DFT results

[r²SCAN] Ti₃Ir₂Ge₃ (space group P6̄2m), Si substituting for Ge, 1/9 substitution: substitutional energy = -0.2 eV
[GGA-PBEsol] Pd₂Se₃ (010) (space group Pbcn), slab thickness = 6.5 Å: electron work function = 5.4 eV
[r²SCAN] Bi2O2Se (space group I4/mmm), Al substituting for Bi, 1 in 10: theoretical width of the largest electronic gap close to EF = 1.134 eV, theoretical energy separation between the highest filled and lowest empty states = 1.134 eV
[HSE] Ba₂SrMg (space group P4/mmm): DOS near EF (about ±0.2 eV) = 0.987 states/eV per atom, average Fermi velocity = 3.250 10⁵ m/s
[LDA] ScIn₂CrO₆ (space group R3), Sn substituting for Cr, 1/4 substitution (remark: doubtful: the moment doesn't fit the electron count, so bands are partly filled on this k-mesh): net spin magnetization integrated over the cell = 9.114 μ_B, maximum site-projected spin moment = 2.990 μ_B
[HSE12] Co3In2O8 (space group C2/m): maximum site-projected spin moment = 0.245 μ_B
[r²SCAN] Ag₂TeS₂Se (010) (space group Cmc2₁), slab thickness = 4.2 Å: valence band maximum below the vacuum level = 5.3 eV
[HSE] Sr₂CdO₃ (101̄0) (space group P3̄m1), slab thickness = 6.1 Å (remark: doubtful: the cells may differ in a second way, such as a distortion that only some of them made, so their differences needn't come from the stated change): valence band maximum below the vacuum level = 5.3 eV
[r²SCAN] KPbF₂Br (100) (space group Cmcm), slab thickness = 8.9 Å: electron affinity (EA) = 2.0 eV
[r²SCAN] calcium stannate (space group R3̄), Re substituting for Sn, 1/8 substitution (remark: doubtful): substitutional energy = 1.5 eV
[r²SCAN] La₂YFe₉ (space group R3̄m), neutral La-site vacancy, 36 atoms/cell: mean radial shift ⟨Δr⟩ of the defect's first neighbours (negative if inward) = -0.046 Å, maximum atomic displacement in the host lattice = 0.536 Å
[PBE0] alpha-boron, substitutional Be impurity (6-fold site), 1/48 substitution (remark: doubtful): theoretical width of the largest electronic gap close to EF = 1.207 eV; vs measured: undoped B (phase not stated): band gap = 1.55 eV (298 K)
[GGA-PBEsol] Ti₄Nb₄Ir (110) (space group I4/mmm), slab thickness = 13.6 Å: DOS near EF (about ±0.2 eV) = 1.319 states/eV per atom
[GGA-PBEsol] TiCoNiCu (space group Pmmm), Fe substituting for Cu, 1 in 8: DOS near EF (about ±0.4 eV) = 0.456 states/eV per atom, spin polarisation of the electronic states near the Fermi level = -27.93 %, net spin magnetization integrated over the cell = 1.785 μ_B, maximum site-projected spin moment = 1.527 μ_B
[HSE] triclinic CaSi₂O₅, B substituting for Si (site 2 of 5), 1/8 substitution: theoretical width of the largest electronic gap close to EF = 3.712 eV, theoretical energy separation between the highest filled and lowest empty states = 2.970 eV, net spin magnetization integrated over the cell = 1 μ_B, maximum site-projected spin moment = 0.675 μ_B
[PET-MAD-S 1.6 (machine-learned potential)] Pd4SiP (space group I41/amd), (110) surface, 4.0 Å film: surface formation energy = 1.2 J/m2
[HSE] ScNiAl (101̄0) (space group P6̄2m), slab thickness = 5.9 Å (remark: doubtful: it includes the strain energy of another functional's geometry): surface formation energy = 1.8 J/m2
[PET-OMAD-S (machine-learned potential)] Ti₈AlC₄ (space group C2/m), neutral H interstitial, 26-atom cell, chemical potentials of the pure elements: defect formation enthalpy ΔHf = -0.6 eV
[r²SCAN+D3(BJ)] Cd₃Zn₂Se₃Te₂ (space group P1), Br substituting for Se (next to 4 Cd), 1/9 substitution: theoretical width of the largest electronic gap close to EF = 0.875 eV, theoretical energy separation between the highest filled and lowest empty states = 0.000 eV
[PET-OMAD-S (machine-learned potential)] Ta₄W₃Mo₄ (space group C2/m) (remark: without LO-TO splitting): maximum zone-center phonon frequency (no LO-TO splitting) = 230 cm⁻¹
[r²SCAN] BaAgBi (space group P6̄m2): ΔEf = -0.8 eV/atom
[HSE] La₂Pd₄InAl₃ (space group C222), neutral In antisite on the La site, 30-atom cell, chemical potentials of the pure elements (remark: doubtful: it includes the strain energy of another functional's geometry): defect formation enthalpy ΔHf = 2.3 eV
[r²SCAN] ScCuIn (space group P63/mmc), Hf substituting for Sc, 1 in 12: substitutional energy = 0.7 eV
[rev-vdW-DF2] Be2Cl3I (space group Cm), Ga substituting for Be, 1 in 12: net spin magnetization integrated over the cell = 1 μ_B, maximum site-projected spin moment = 0.340 μ_B
[r²SCAN] Zn₃SSeTe (100) (space group Imm2), slab thickness = 6.0 Å: electron affinity (EA) = 3.5 eV
[optB88-vdW] Sc₃RuCoGa₄ (space group P3), neutral native Co interstitial, 27-atom cell, chemical potentials of the pure elements (remark: doubtful: it includes the strain energy of another functional's geometry): defect formation enthalpy ΔHf = 1.7 eV
[r²SCAN+D3(BJ)-ATM] Pt₃In₂ (space group P6₃/mmc), Ru substituting for In (site 3 of 3), 1/16 substitution: DOS near EF (about ±0.4 eV) = 0.274 states/eV per atom, spin polarisation of the electronic states near the Fermi level = -8.25 %, net spin magnetization integrated over the cell = 3.571 μ_B, maximum site-projected spin moment = 2.448 μ_B
[HSE] GaAl₃N₃As (112̄0) (space group P3m1), slab thickness = 4.9 Å: theoretical smallest valence-to-conduction band gap at the same k-point = 1.871 eV
[GGA-PBEsol] Hf₃TiAs₄ (112̄0) (space group P3m1), slab thickness = 3.7 Å: electron work function = 4.7 eV
[MACE-MPA-0 (machine-learned potential)] CsMg₂Cd₂As₃ (space group P4mm), neutral Cs-site vacancy, 32-atom cell, chemical potentials of the pure elements: defect formation enthalpy ΔHf = 1.7 eV
[HSE] Cs4Au2AsSb (space group Amm2), Ge substituting for Sb, 1 in 4: theoretical width of the largest electronic gap close to EF = 0.828 eV, theoretical energy separation between the highest filled and lowest empty states = 0.828 eV, net spin magnetization integrated over the cell = 1 μ_B, maximum site-projected spin moment = 0.229 μ_B
[r²SCAN+D3(BJ)] SrMgAgSn₂ (100) (space group I4̄m2), slab thickness = 6.9 Å: DOS near EF (about ±0.2 eV) = 0.430 states/eV per atom